Calculated properties

When monolayer ZrS2 on a polar monolayer of CuBiP2S6 (√3×√3 on 1×1 cells, rotated by 30°, the polar layer strained to fit, the polar layer's dipole away from ZrS2, which lies on its side without the Cu) is calculated with HSE06 on r²SCAN+rVV10 geometries (remark: not checked against measurements), the ΔEv (ZrS2 edge minus polar-layer edge) is -0.262 eV, the valence band edge Ev of ZrS2 referenced to the vacuum level beneath the polar layer is -6.811 eV, the CBM offset ΔE_CBM of ZrS2 referenced to the polar layer is -1.158 eV and the EC of ZrS2 relative to E_vac on the polar-layer side of the stack is -4.786 eV.